Calculated properties

hybrid DFT (HSE06) run on ordered GeSe0.25S0.75 in P-1, no. 2, tellurium dopant on a sulfur site, an ordered alloy, on the 2i site with 3 Ge neighbours at a mean 2.43 Å finished: nearest-neighbor Te-Ge distance (charge state 0) = 2.70 Å, off-centre displacement of the Te atom at charge 0 = 0.21 Å